{"formula": "Ir3Y2Zr", "sg": "P63/mmc, hexagonal", "xc": "r2SCAN meta-GGA", "calculated energy gap including spin-orbit interaction [eV]": 0.00}
{"formula": "AsCHfTa", "sg": "P-6m2, hexagonal", "xc": "r2SCAN meta-GGA", "calculated energy gap including spin-orbit interaction [eV]": 0.00}
{"formula": "Co2HfZn", "sg": "Fm-3m, cubic", "xc": "r2SCAN meta-GGA", "calculated energy gap including spin-orbit interaction [eV]": 0.00}
{"formula": "BaSb2Sn2", "sg": "I4/mmm, tetragonal", "xc": "r²SCAN+rVV10", "calculated energy gap including spin-orbit interaction [eV]": 0.00}
{"formula": "Sb2Po2Se", "sg": "R-3m", "xc": "HSE06 hybrid DFT", "calculated energy gap including spin-orbit interaction [eV]": 0.00}
{"formula": "MgPt2Rh", "sg": "P4/mmm, tetragonal", "xc": "r2SCAN meta-GGA", "calculated energy gap including spin-orbit interaction [eV]": 0.00}
{"formula": "Pt12Ga3Sb", "sg": "P4/mmm", "xc": "r2SCAN meta-GGA", "calculated energy gap including spin-orbit interaction [eV]": 0.00}
{"formula": "NiSnSe", "sg": "Pca21", "xc": "HSE06 hybrid DFT", "calculated energy gap including spin-orbit interaction [eV]": 0.00}
{"formula": "Cs5Au3F", "sg": "I4/mcm", "xc": "r2SCAN meta-GGA", "calculated energy gap including spin-orbit interaction [eV]": 0.00}
{"formula": "Ta3Co5", "sg": "Cmcm", "xc": "r2SCAN meta-GGA", "calculated energy gap including spin-orbit interaction [eV]": 0.00}
{"formula": "FeIr7", "sg": "Fm-3m, cubic", "xc": "r2SCAN meta-GGA", "calculated energy gap including spin-orbit interaction [eV]": 0.00}
{"formula": "Ag4Ba2MgSn3", "sg": "P-4m2, tetragonal", "xc": "r2SCAN meta-GGA", "calculated energy gap including spin-orbit interaction [eV]": 0.00}
{"formula": "Ir5P2Sc2", "sg": "P4/mmm, tetragonal", "xc": "r2SCAN meta-GGA", "calculated energy gap including spin-orbit interaction [eV]": 0.00}
{"formula": "Sb3Ti5", "sg": "Pnma, orthorhombic", "xc": "r2SCAN meta-GGA", "calculated energy gap including spin-orbit interaction [eV]": 0.00}
{"formula": "Cs2Mo3O12Pa", "sg": "R-3m, rhombohedral", "xc": "r2SCAN meta-GGA", "calculated energy gap including spin-orbit interaction [eV]": 0.00}
{"formula": "LaHfZn17", "sg": "R3m", "xc": "r2SCAN meta-GGA", "calculated energy gap including spin-orbit interaction [eV]": 0.00}
{"formula": "RuTaV", "sg": "P4/nmm, tetragonal", "xc": "r2SCAN meta-GGA", "calculated energy gap including spin-orbit interaction [eV]": 0.00}
{"formula": "Nb13W3", "sg": "Amm2, orthorhombic", "xc": "r2SCAN meta-GGA", "calculated energy gap including spin-orbit interaction [eV]": 0.00}
{"formula": "Hf3TiN2", "sg": "Amm2", "xc": "r2SCAN meta-GGA", "calculated energy gap including spin-orbit interaction [eV]": 0.00}
{"formula": "Mo2Ni3Pt4", "sg": "C2/m", "xc": "r2SCAN meta-GGA", "calculated energy gap including spin-orbit interaction [eV]": 0.00}
{"formula": "Br3Ir2La6Ru", "sg": "C2/m, monoclinic", "xc": "r²SCAN+rVV10", "calculated energy gap including spin-orbit interaction [eV]": 0.00}
{"formula": "Au6InSb", "sg": "I4/mmm, tetragonal", "xc": "r2SCAN meta-GGA", "calculated energy gap including spin-orbit interaction [eV]": 0.00}
{"formula": "BrCs2Hg", "sg": "Cmcm, orthorhombic", "xc": "HSE06 hybrid DFT", "calculated energy gap including spin-orbit interaction [eV]": 0.00}
{"formula": "ordered Sr2MgW0.4Mo0.6O6", "sg": "C2/m, monoclinic", "xc": "HSE06 hybrid DFT", "calculated energy gap including spin-orbit interaction [eV]": 3.57}